First-principles data

* Zr2N2O (space group C2/m): r²SCAN+rVV10 formation energy from the elements -2.4 eV atom⁻¹
* In2SrS2Se2 (space group Cccm): optB86b-vdW (remark: doubtful: it includes the strain energy of another functional's geometry) formation energy from the elements -1.1 eV atom⁻¹
* AlSc2Ga2N5 (space group R3m): optB86b-vdW (remark: doubtful: it includes the strain energy of another functional's geometry) formation energy from the elements -1.2 eV atom⁻¹
* CaCu2GeS4 (space group I222): DFT (r2SCAN) formation energy from the elements -0.9 eV atom⁻¹
* NaRb2TlCl6 (space group R-3): DFT (PBEsol) formation energy from the elements -1.5 eV atom⁻¹
* TaHf2C2N (space group I4mm): DFT (LDA) (remark: doubtful: it includes the strain energy of another functional's geometry) formation energy from the elements -1.4 eV atom⁻¹
* Al4RuY5 (space group P4/mmm): rev-vdW-DF2 (remark: doubtful: it includes the strain energy of another functional's geometry) formation energy from the elements -0.5 eV atom⁻¹
* Zr2Hf2CN3 (space group Pmm2): PET-OMat-S (machine-learned potential) formation energy from the elements -1.6 eV atom⁻¹
* Al2Nb3 (space group P4/mbm): SOGGA formation energy from the elements -0.3 eV atom⁻¹
* NiHfSi (space group P4/nmm): PET-OMat-S (machine-learned potential) formation energy from the elements -0.8 eV atom⁻¹
* Ti2HfO (space group Cmmm): LAK formation energy from the elements -1.5 eV atom⁻¹
* CuCaF6 (space group R-3): hybrid DFT (HSE06) formation energy from the elements -2.1 eV atom⁻¹
* BaY3 (space group P4/mmm): hybrid DFT (HSE06) (remark: doubtful: it includes the strain energy of another functional's geometry) formation energy from the elements 0.2 eV atom⁻¹
* BaCa5Ga2O2 (space group I4/mmm): DFT (PBEsol) formation energy from the elements -1.4 eV atom⁻¹
* AlCrMnB2 (space group C2/m): DFT (PBEsol) formation energy from the elements -0.5 eV atom⁻¹
* NiCuYP2 (space group I-4m2): optB88-vdW formation energy from the elements -0.8 eV atom⁻¹
* BiAgSe (space group Pnma): DFT (PBEsol) formation energy from the elements 0.0 eV atom⁻¹
* SnHgSe (space group Cmme): rVV10 formation energy from the elements -0.3 eV atom⁻¹
* ordered Rb2S0.5Se0.5 (space group R-3m): r²SCAN+rVV10 formation energy from the elements -1.3 eV atom⁻¹
* Zn2Au3CdMg2 (space group Immm): rev-vdW-DF2 (remark: doubtful: it includes the strain energy of another functional's geometry) formation energy from the elements -0.3 eV atom⁻¹
* Sc2NiO (space group R3m): RPA@PBEsol (remark: doubtful: it includes the strain energy of another functional's geometry) formation energy from the elements -1.6 eV atom⁻¹
* Ag3MgB (space group P63/mmc): PET-OMAD-S (machine-learned potential) formation energy from the elements 0.2 eV atom⁻¹
* La4Y2SnSiC2 (space group I4/mmm): LAK formation energy from the elements -0.5 eV atom⁻¹
* TaRe2S5Se (space group P3m1): DFT (PBEsol) (remark: doubtful: it includes the strain energy of another functional's geometry) formation energy from the elements -0.6 eV atom⁻¹